Simulation summary

formula, space group, method, net moment [μB per atom]
Cs2CrCl4, I4/mmm, r2SCAN+U+rVV10, 0.57